DFT results

According to r2SCAN, MAX-phase Cr$_{2}$AlC has a largest atomic moment of 1.32 μB, a magnetisation of 0.00 T, a size of the spin polarisation at Fermi level of 0.00 % and a lead of parallel spins over the best other order of -75 meV per magnetic atom.
According to r²SCAN+rVV10, VOSe (space group Pnma) has a largest atomic moment of 1.29 μB, a magnetisation of 0.40 T, a size of the spin polarisation at Fermi level of 64 % and a lead of parallel spins over the best other order of 10 meV per magnetic atom.
According to r2SCAN, V$_{3}$O$_{4}$ (space group I4$_{1}$/amd, tetragonal) has a largest atomic moment of 1.75 μB.
According to r2SCAN, Li$_{2}$Mn$_{2}$CoRhSb$_{2}$ (space group P$\bar{4}$m2, tetragonal) (remark: the magnetic order is undecided) has a largest atomic moment of 3.84 μB, a magnetisation of 0.81 T, a size of the spin polarisation at Fermi level of 57 % and a lead of parallel spins over the best other order of 1 meV per magnetic atom.